O4 Ti1 V1 (100) [I41md], 9.7 Å slab
functional: r2SCAN+D3(BJ)
remark: doubtful: it includes the strain energy of another functional's geometry
surface energy γ: 0.84 J/m2

Nb5 W2 (100) [I4/mmm], 6.4 Å slab
functional: DFT (PBEsol)
vacuum work function: 3.87 eV

O7 Sr1 V3 [Pmmn], Nb substitutional on vanadium (9-fold site), 1 out of 12
functional: r2SCAN meta-GGA
calculated largest gap near EF: 0.714 eV
calculated occupied-unoccupied gap: 0.714 eV

Ge1 Ni5 Sn1 [P4/mmm], Sb substitutional on Ge, 1 out of 4
functional: r2SCAN meta-GGA
cell parameter a: 3.748 Å
c-axis length: 6.513 Å
⟨d⟩ from the doped site to its 8 NNs: 2.445 Å
atomic volume change ΔΩ/Ω0: 2.347 %